{"compound": "Ir_Si defect 5.0 Å beneath the Ni/Si-terminated (010) surface of NiSi", "system": "cell edges b₀ < a₀ < c₀", "method": "BEEF-vdW on rescaled rev-vdW-DF2 geometries", "remark": "the same calculation in rev-vdW-DF2 missed its lab check on pure metals", "energy to replace one silicon atom with iridium using the elemental solids as reservoirs [eV]": 2.17}
{"compound": "Si-terminated NbSi2(10-12) slab with one Nb atom substituted for Si in its uppermost atomic plane", "method": "RPBE on rescaled rev-vdW-DF2 geometries", "remark": "the same calculation in rev-vdW-DF2 missed its lab check on pure metals", "energy to replace one silicon atom with niobium using the elemental solids as reservoirs [eV]": 1.74, "segregation energy relative to the equivalent site 4.1 Å below the surface (negative if this site is favored) [eV]": -0.08}
{"compound": "substitutional Ru on the Al site 4.2 Å beneath the Al/Ru-terminated (110) surface of RuAl", "method": "RPBE on rescaled rev-vdW-DF2 geometries", "remark": "the same calculation in rev-vdW-DF2 missed its lab check on pure metals; magnetic, but relaxed without spin", "energy to replace one aluminum atom with ruthenium using the elemental solids as reservoirs [eV]": 2.11}
{"compound": "sulfur replacing one tantalum atom 0.9 Å below the nitrogen-terminated (10-11) face of ε-phase TaN", "system": "optimized geometry has S off its nominal site", "method": "BEEF-vdW on rescaled rev-vdW-DF2 geometries", "remark": "the same calculation in rev-vdW-DF2 missed its lab check on pure metals; metastable, as the impurity lies over 1 eV lower away from the site", "energy to replace one tantalum atom with sulfur, using gaseous H2S minus H2 as the source and solid tantalum as the sink [eV]": 2.01, "segregation energy relative to the equivalent site 3.3 Å below the surface (negative if this site is favored) [eV]": -3.12}
{"compound": "one phosphorus atom incorporated on the silicon sublattice of ScSi at 0.4 Å below the scandium-terminated (010) face", "system": "c shortest, b longest axis (c < a < b)", "method": "r²SCAN+rVV10 on rescaled rev-vdW-DF2 geometries", "remark": "the same calculation in rev-vdW-DF2 missed its lab check on pure metals", "substitution energy E_sub with PH3 gas minus 3/2 H2 as the P reservoir and solid Si as the Si reservoir [eV]": -0.70}
{"compound": "single zirconium solute atom on a substitutional site 3.6 Å below the (100) surface of copper", "method": "BEEF-vdW on rescaled rev-vdW-DF2 geometries", "remark": "the same calculation in rev-vdW-DF2 missed its lab check on pure metals", "energy to replace one copper atom with zirconium using the elemental solids as reservoirs [eV]": 0.40, "segregation energy relative to the equivalent site 5.4 Å below the surface (negative if this site is favored) [eV]": 0.08}
{"compound": "Si-terminated C49-TiSi2(021) with one Ti atom 4.5 Å below the surface replaced by Mg", "system": "axis setting a < c < b", "method": "r²SCAN+rVV10 on rescaled rev-vdW-DF2 geometries", "remark": "the same calculation in rev-vdW-DF2 missed its lab check on pure metals; the real surface would probably be partly covered by its own adatoms", "energy to replace one titanium atom with magnesium using the elemental solids as reservoirs [eV]": 3.03}
{"compound": "Rh in place of one Ru atom 3.9 Å below the stepped Ru(10-15) surface", "method": "r²SCAN+rVV10 on rescaled rev-vdW-DF2 geometries", "remark": "the same calculation in rev-vdW-DF2 missed its lab check on pure metals", "energy to replace one ruthenium atom with rhodium using the elemental solids as reservoirs [eV]": -0.02}
{"compound": "Nb in place of one Al atom in the top plane of the Al-terminated NiAl(100) surface", "method": "BEEF-vdW on rescaled rev-vdW-DF2 geometries", "remark": "the same calculation in rev-vdW-DF2 missed its lab check on pure metals; the clean slab may be magnetic", "energy to replace one aluminum atom with niobium using the elemental solids as reservoirs [eV]": 1.20}
{"compound": "one rhodium atom incorporated on the tantalum sublattice of TaSi2 at 1.2 Å below the silicon-terminated (10-12) face", "method": "BEEF-vdW on rescaled rev-vdW-DF2 geometries", "remark": "the same calculation in rev-vdW-DF2 missed its lab check on pure metals", "energy to replace one tantalum atom with rhodium using the elemental solids as reservoirs [eV]": -0.13, "segregation energy relative to the equivalent site 4.2 Å below the surface (negative if this site is favored) [eV]": -1.04}
{"compound": "single Zr-for-Ni substitution (site depth 4.4 Å) in Ni-terminated δ-Ni2Si(100)", "system": "cell edges b₀ < a₀ < c₀", "method": "r²SCAN+rVV10 on rescaled rev-vdW-DF2 geometries", "remark": "the same calculation in rev-vdW-DF2 missed its lab check on pure metals; the clean slab may be magnetic", "Zr-on-Ni substitutional formation energy E_form with chemical potentials from the elemental solids (Ni ferromagnetic) [eV]": 0.82}
{"compound": "W-site Mg in amorphous W64B20N16", "system": "averaged over sites", "method": "RPBE on r²SCAN geometries", "remark": "not checked against measurements; a learned potential made the glass", "E_sub (vs. bulk Mg and bulk W) [eV]": 0.84}
{"compound": "Zr-site Na in amorphous Cu50Zr50", "system": "averaged over sites", "method": "r²SCAN", "remark": "not checked against measurements; a learned potential made the glass; only 1 site gave a value", "E_sub (vs. bulk Na and bulk Zr) [eV]": 1.65}
{"compound": "W-site Ta in amorphous W39Si23N38", "system": "averaged over sites", "method": "r²SCAN", "remark": "not checked against measurements; a learned potential made the glass", "E_sub (vs. bulk Ta and bulk W) [eV]": -1.26}
{"compound": "Ta-site Si in amorphous Ta40W35Si25", "system": "averaged over sites", "method": "RPBE on r²SCAN geometries", "remark": "not checked against measurements; a learned potential made the glass; only 2 sites gave a value", "E_sub (vs. bulk Si and bulk Ta) [eV]": 0.80}
{"compound": "single Sc-for-Co substitution 0.9 Å under the mixed Co–Si termination of CoSi(100)", "system": "optimized geometry has Sc off its nominal site", "method": "rev-vdW-DF2", "remark": "this method missed its lab check on pure metals; the clean slab may be magnetic", "Sc-on-Co substitutional formation energy E_form with chemical potentials from the elemental solids (Co ferromagnetic) [eV]": -0.41}